First-principles data

crystal & system & method & remark & result \\
\hline
H_i point defect near the interface of a-ZrO$_2$ on a-Al$_2$O$_3$ & 1.6 Å into the amorphous ZrO2 from interface 2, bonded to 1 O at charge +1, bonded to 2 Zr at charge -1 & TASK & one site in one model; its depth differs with its charge; the same calculation in HSE06 missed its lab check & (+1/-1) charge transition level above the VBM of amorphous ZrO$_2$ 3.02 eV \\
V_O with added H near the a-ZrO$_2$/a-SiO$_2$ interface & 0.3 Å into the amorphous ZrO2 from interface 1 & HISS & one site in one model; a metastable level in HSE06; the passivant doesn't stay bonded at the defect; includes a wider rearrangement of the stack; the same calculation in HSE06 missed its lab check & (+2/+1) charge transition level above the VBM of amorphous ZrO$_2$ 1.27 eV \\